## β-Ge3N4, (0001) surface plane, 4.7 Å film
PBE results
average nearest-neighbor distance ⟨dNN⟩: 1.800 Å
film thickness (nucleus to nucleus): 3.821 Å
shortest interatomic contact: 1.743 Å

## half-Heusler PtTiGe [No. 216], (110) surface plane, 6.4 Å film
PBE results
average nearest-neighbor distance ⟨dNN⟩: 2.541 Å
film thickness (nucleus to nucleus): 4.405 Å
shortest interatomic contact: 2.501 Å

## Sc2CO [R-3m], (10-10) surface, 5.6 Å film
r2SCAN results
average nearest-neighbor distance ⟨dNN⟩: 2.092 Å
film thickness (nucleus to nucleus): 4.556 Å
shortest interatomic contact: 2.018 Å

## θ-TaN [No. 187], (11-20) surface plane, 5.9 Å film
PBE results
average nearest-neighbor distance ⟨dNN⟩: 2.116 Å
film thickness (nucleus to nucleus): 4.205 Å
shortest interatomic contact: 2.058 Å

## MoWTa [No. 42], (100) surface plane, 6.4 Å film
PBEsol results
average nearest-neighbor distance ⟨dNN⟩: 2.588 Å
film thickness (nucleus to nucleus): 4.788 Å
shortest interatomic contact: 2.541 Å

## Sn2GeS2Se4 [Cm], sheet, 1 layer
PBE+D3(BJ) results
average nearest-neighbor distance ⟨dNN⟩: 2.582 Å
distance between the outermost atomic planes: 3.212 Å
cell length a: 3.699 Å
b-axis lattice constant: 19.20 Å

## HfSnO4 [No. 109], (110) surface plane, 4.8 Å film
r2SCAN results
average nearest-neighbor distance ⟨dNN⟩: 1.971 Å
film thickness (nucleus to nucleus): 4.424 Å
shortest interatomic contact: 1.947 Å

## ordered Ga0.5Al0.5P0.5Sb0.5 [No. 156], (11-20) surface plane, 6.2 Å film
PBE results
average nearest-neighbor distance ⟨dNN⟩: 2.438 Å
film thickness (nucleus to nucleus): 4.936 Å
shortest interatomic contact: 2.331 Å

## AgKSiO3 [No. 15], (001) surface plane, 7.5 Å film
PBEsol results
average nearest-neighbor distance ⟨dNN⟩: 1.871 Å
film thickness (nucleus to nucleus): 6.511 Å
shortest interatomic contact: 1.581 Å

## ordered Mg0.5Zn0.5O [No. 123], (110) surface plane, 4.2 Å film
PBEsol results
average nearest-neighbor distance ⟨dNN⟩: 2.109 Å
film thickness (nucleus to nucleus): 2.250 Å
shortest interatomic contact: 2.099 Å

## AgLiF4 [No. 14], (001) surface plane, 8.1 Å film
PBEsol results
average nearest-neighbor distance ⟨dNN⟩: 1.856 Å
film thickness (nucleus to nucleus): 7.256 Å
shortest interatomic contact: 1.789 Å

## CuCoFe2 [No. 47], (110) surface plane, 8.3 Å film
PBE results
average nearest-neighbor distance ⟨dNN⟩: 2.461 Å
film thickness (nucleus to nucleus): 6.385 Å
shortest interatomic contact: 2.435 Å

## SrMgScCd, (110) film, about 8 Å thick, with Ba for the outermost Sr
LDA results
average nearest-neighbor distance ⟨dNN⟩: 3.029 Å
distance between the outermost atomic planes: 6.539 Å
separation between a replacement atom and the closest atom in the rest of the thin film: 3.482 Å

## Zn2CdS2Se [No. 44], (100) surface plane, 5.9 Å film
PBEsol results
average nearest-neighbor distance ⟨dNN⟩: 2.347 Å
film thickness (nucleus to nucleus): 4.530 Å
shortest interatomic contact: 2.282 Å

## Pb2SnS3 [P21/m], (010) surface, 8.4 Å film
PBE results
average nearest-neighbor distance ⟨dNN⟩: 2.700 Å
film thickness (nucleus to nucleus): 6.508 Å
shortest interatomic contact: 2.644 Å

## Mg3SSe2 [No. 156], (11-20) surface plane, 6.2 Å film
PBE results
average nearest-neighbor distance ⟨dNN⟩: 2.469 Å
film thickness (nucleus to nucleus): 4.512 Å
shortest interatomic contact: 2.374 Å